Calculated properties

At the r²SCAN+SOC level, the (10-10) surface of Sr6PtBi2 (space group P-62m) (15.2 Å film) shows an average DOS within approximately ±0.2 eV of the Fermi level of 0.591 states/eV per atom.

At the GFN1-xTB (tight binding) level, ZrTaNb$_{4}$W$_{2}$S$_{16}$ (space group No. 38) shows a volume per atom of 17 Å3/atom.

At the GGA-PBEsol level, Cu$_{3}$InP$_{2}$O$_{8}$ (space group No. 12) (remark: doubtful) shows a directionally averaged hole effective mass (harmonic mean) of 6.980 m_0.

At the HISS level, NaAgIn$_{2}$Te$_{4}$ (space group No. 121) shows a calculated energy gap of 1.3 eV.

According to r²SCAN, MgHgS2 (space group Cm) (remark: doubtful) has a directionally averaged hole effective mass (harmonic mean) of 1.160 m_0.

At the r²SCAN level, neutral antisite copper on the cobalt sublattice (next to 10 Co and 2 Cu) in Co$_{8}$Cu (space group No. 139) (27-atom cell, Cu-rich growth conditions) shows an E$_{f}$ of 0.4 eV.

At the MS-PBEl level, Y$_{4}$ZrN$_{5}$ (space group No. 87) shows an average DOS within approximately ±0.4 eV of the Fermi level of 0.143 states/eV per atom.

At the OFR2 level, Pd$_{6}$Ag$_{2}$Ge (space group No. 189) shows an average DOS within approximately ±0.4 eV of the Fermi level of 0.558 states/eV per atom.

At the PBEsol+D3 level, Ca$_{2}$AgAu$_{3}$Ge$_{2}$S$_{4}$Se$_{4}$ (space group No. 3) shows a calculated energy gap of 1.1 eV.

According to HISS, a sheet of Mo3S2SeTe3 (space group Cm) (1 layer) (remark: doubtful) has a VBM depth below vacuum of 6.0 eV.

According to HSE, a neutral chromium monovacancy in PdCr$_{2}$Te$_{4}$ (space group No. 141) (supercell size: 28 atoms) has an average DOS within approximately ±0.4 eV of the Fermi level of 0.408 states/eV per atom, a spin polarization near the Fermi level of -16.07 %, a total spin magnetic moment of the cell of 19.67 μ_B and a largest local magnetic moment (spin contribution) of 3.454 μ_B.

According to LDA, the (100) surface of Mg4In5Ga (space group P-1) (10.2 Å film) has an average DOS within approximately ±0.2 eV of the Fermi level of 0.478 states/eV per atom.

At the PET-OMat-S (machine-learned potential) level, an arsenic-for-selenium substitution (next to 3 Zr) in Hf$_{2}$ZrSe$_{2}$Te$_{4}$ (space group No. 156) (1 of 8 replaced) (remark: doubtful: it includes the strain energy of another functional's geometry) shows a substitution energy of 1.5 eV.

According to HSE, a potassium-for-strontium substitution in SrAu$_{4}$Sn (space group No. 216) (1 of 4 replaced) has a calculated HOMO-LUMO gap of 0.000 eV.

At the HSE level, the (100) facet of TaNb$_{2}$CrN$_{2}$ (space group No. 129) (film 4.6 angstroms in thickness) shows an average DOS within approximately ±0.2 eV of the Fermi level of 0.490 states/eV per atom.

At the PET-OMat-S (machine-learned potential) level, Sc3UCu8Si8 (space group I4mm) shows an E$_{f}$ of -0.4 eV per atom.